bare, unpassivated (111) Cu₂O, surface Cu atom (bonded to O, and to C of the adsorbate; 0.6 Å below the adsorbate-free surface's top heavy atom) beside reacted Hf(MeCp)2Me(OMe) (split into C13H17HfO (on O) and CH3 (on Cu)), adsorbate coverage of 0.81 per nm²
functional: PBEsol ΔSCF on r2SCAN+rVV10 geometries
remark: its lab check passed, but had no case like this; another termination may be more stable; the surface is metastable, as it has a lower form; includes a rearrangement of the slab; other products may be lower; less sure for a transition metal in a compound
core-level Cu 2p3/2 binding-energy shift (relative to the substrate's own line): 0.06 eV